Calculated properties

methyl-terminated amorphous SiO2 with residual OH (2.8 Si-CH3 and 1.4 OH per nm²), a model of SiOCH, reaction OH* + APTES → C9H22NO3Si* + H2O (APTES = (3-aminopropyl)triethoxysilane), surface cell area 1.45 nm², p = 10 Pa; transition-state theory on rev-vdW-DF2//r²SCAN+rVV10 (remark: this method missed its lab check on sticking probabilities; one patch of a glass that a learned potential made; the slab may have a lower form; with estimated vibrations); log10 of the rate constant of the reaction from the adsorbed state in s⁻¹ (250 °C): -3.0
clean (0001) facet of Ru, reaction Hf(NMe2)4 → C8H23HfN4* + H* (by C-H scission; Hf(NMe2)4 = tetrakis(dimethylamido)hafnium) at a full inhibitor layer of (dimethylamino)trimethylsilane (bound by SiMe3(NMe2) → SiC5H14N* + ½ H2; 1.9 per nm²), less one molecule per cell,, surface cell area 1.57 nm², p = 10 Pa; transition-state theory on optB88-vdW//r²SCAN+rVV10 (remark: not checked against measurements; an unconfirmed saddle; the inhibitors move aside, over an unknown barrier; with estimated vibrations); log10 of the rate constant of the reaction from the adsorbed state in s⁻¹ (250 °C): 12.8; log10 of the reverse rate constant in s⁻¹ (250 °C): 4.0; log10 of the reaction probability per collision (250 °C): 0.0